Simulation summary

Crystal & Space group & Functional & Result \\
\hline
Ni4Ti2ZrP4 & Pm & r2SCAN & imaginary part of the interband dielectric function at 0.5 eV 30; imaginary part of the interband dielectric function at 0.75 eV 37; imaginary part of the interband dielectric function at 1 eV 37; imaginary part of the interband dielectric function at 1.25 eV 28; imaginary part of the interband dielectric function at 1.5 eV 28; imaginary part of the interband dielectric function at 2 eV 21 \\
SnCo2Y6 & Immm & r2SCAN & nearest-neighbour spacing d(Co–Co) 2.17 Å; shortest Y–Co bond length 2.81 Å; shortest Y–Sn bond length 3.08 Å \\